First-principles data

Calculations on Mn4AgAl5 (P4/mmm) with PET-OMat-S (machine-learned potential) yield a lowest q = 0 optical phonon frequency ν_opt (minus sign if imaginary) of 56.11 cm^-1.

With SevenNet-l3i5 (machine-learned potential), we obtain for ordered Cs0.5Rb0.5LaO2 (P-6m2, no. 187) a lowest q = 0 optical phonon frequency ν_opt (minus sign if imaginary) of 31.04 cm^-1.

Calculations on LuLi6Se8 (Fm-3m, no. 225) with r²SCAN yield a lowest q = 0 optical phonon frequency ν_opt (minus sign if imaginary) of -133.0 cm^-1.

Calculations on VPtAl (P63/mmc, no. 194) with MACE-MPA-0 (machine-learned potential) yield a lowest q = 0 optical phonon frequency ν_opt (minus sign if imaginary) of -81.11 cm^-1.

With PET-MAD-S 1.6 (machine-learned potential), we obtain for Pb3Hg2S3Te2 (I-4m2, no. 119) a lowest q = 0 optical phonon frequency ν_opt (minus sign if imaginary) of -50.59 cm^-1.

With GGA-PBEsol, we obtain for Ag9Cu (Pmmm, no. 47) a lowest q = 0 optical phonon frequency ν_opt (minus sign if imaginary) of 31.83 cm^-1.

Calculations on C22H14 (P-1, no. 2) (external pressure of 0.5 GPa) with rVV10 yield a lowest q = 0 optical phonon frequency ν_opt (minus sign if imaginary) of 45.08 cm^-1.

Calculations on rhombohedral S with r2SCAN+D3(BJ) yield a lowest q = 0 optical phonon frequency ν_opt (minus sign if imaginary) of 91.93 cm^-1.